Calculated properties

crystal	case	functional	interatomic distance R(Br-H) for the bond cleaved during the reaction [Å]	Mayer bond order of the reaction's scissile Br–H bond	Rh–Br separation for the bond created by the reaction [Å]	MBO(Rh–Br) for the bond formed during the reaction	Rh–H separation for the bond created by the reaction [Å]	MBO(Rh–H) for the bond formed during the reaction
RhCl(CO)···HBr precursor complex on the gas-phase oxidative-addition pathway to RhHBrCl(CO)	total spin 1	ωB97X-D3(BJ)	1.46	0.86	2.75	0.36	2.67	0.00